Simulation summary

1. HfZr2TiN4 [Pmmm]: GAM electronic density of states near the Fermi level (within about 0.2 eV) 0.383 states/eV per atom
2. CsAcF4 [P4/mmm], +3% uniaxial strain along [001]: DFT-PBEsol lowest zone-center optical phonon frequency (negative if imaginary) 57.00 cm⁻¹, average high-frequency dielectric constant 2.379, direction-averaged n(0) 1.542, optical anisotropy Δn (ne − no) -0.005
3. GaAlAsSb [P3m1]: TASK orientationally averaged effective hole mass (harmonic average) 0.191 m_e
4. YNbO4 [C2/m]: DFT-PBEsol ΔHf -3.2 eV/atom